First-principles data

According to r²SCAN, Cs2BeSiH6 (P3m1, no. 156) has a B0 of 9 GPa. According to r²SCAN, NaLi2In4Rh5F30 (P-3, no. 147) has a B0 of 46 GPa. At the r²SCAN+rVV10 level, CoAsTe (P213, no. 198) shows a B0 of 120 GPa. According to r²SCAN+rVV10, vacancy-ordered double perovskite cesium tin(IV) iodide has a B0 of 14 GPa.